orthorhombic BaSbO₂Cl in Cmcm, no. 63; r²SCAN+rVV10; magnetization M 0.00 μB/atom
SrTl2In2 in I4/mmm; DFT-PBEsol; magnetization M 0.00 μB/atom
trigonal Sr₅Au₄Te₃ in P3̄m1, no. 164; r²SCAN+rVV10; magnetization M 0.00 μB/atom
monoclinic LiCa₂SiN₃ in C2/m, no. 12; DFT-r2SCAN; magnetization M 0.00 μB/atom